gas-phase dissociation GeCl2(OtBu) → GeCl2 + OtBu / B2GP-PLYP-D3(BJ)//ωB97X-D3(BJ) (remark: not checked against measurements) / 0 K bond dissociation energy: 1.88 eV
gas-phase dissociation HCOOMe → CH2OCHO + H, parent molecule: methyl formate / CCSD(T)//ωB97X-D3(BJ) (remark: not checked against measurements) / 0 K bond dissociation energy: 4.23 eV
gas-phase fragmentation of P(SiH3) into atomic phosphorus and SiH3 / B2GP-PLYP-D3(BJ)//ωB97X-D3(BJ) (remark: not checked against measurements) / 0 K bond dissociation energy: 2.59 eV
gas-phase dissociation CH2NHMe → CH2=NH + CH3, parent molecule: methylaminomethyl radical / CCSD(T)//ωB97X-D3(BJ) (remark: not checked against measurements) / 0 K bond dissociation energy: 0.76 eV
gas-phase dissociation Ir(allyl)(CO)3 → Ir(allyl)(CO)2 + CO / r2SCAN-D4//ωB97X-D3(BJ) (remark: not checked against measurements) / 0 K bond dissociation energy: 1.03 eV
gas-phase dissociation GaMe2(SiH3) → GaMe2 + SiH3 / ωB97M-V//ωB97X-D3(BJ) (remark: not checked against measurements) / 0 K bond dissociation energy: 2.96 eV
gas-phase dissociation PH2(NEtMe) → PH2 + NEtMe / B2GP-PLYP-D3(BJ)//ωB97X-D3(BJ) (remark: not checked against measurements) / 0 K bond dissociation energy: 2.73 eV
the gas-phase dissociation AlCl(OH) → AlCl + OH / r2SCAN-D4//ωB97X-D3(BJ) (remark: not checked against measurements) / 0 K bond dissociation energy: 3.62 eV
gas-phase dissociation SiMe(NCO) → SiMe + NCO / CCSD(T)//ωB97X-D3(BJ) (remark: not checked against measurements) / 0 K bond dissociation energy: 4.82 eV
splitting of a free RuOF3 molecule into neutral RuF3 and O fragments / r2SCAN-D4//ωB97X-D3(BJ) (remark: not checked against measurements) / 0 K bond dissociation energy: 4.46 eV
gas-phase dissociation BMeCl2 → BCl2 + CH3 / ωB97M-V//ωB97X-D3(BJ) (remark: not checked against measurements) / 0 K bond dissociation energy: 4.61 eV
gas-phase dissociation IrCp(CO)(N2) → IrCp(N2) + CO / B2GP-PLYP-D3(BJ)//ωB97X-D3(BJ) (remark: not checked against measurements) / 0 K bond dissociation energy: 3.09 eV